AlH3(N(CH3)3) adsorbed on Mo(110) precovered with 5.3 I per nm², 1.12 nm² cell
functional: rev-vdW-DF2
remark: it may split as it lands
shortest bond from adsorbate Al to surface Mo: 2.61 Å
shortest bond from adsorbate H to surface Mo: 1.83 Å
Al-N bond length within the adsorbate: 2.04 Å
C-N bond length within the adsorbate: 1.49 Å
longest Al-H bond length within the adsorbate: 1.78 Å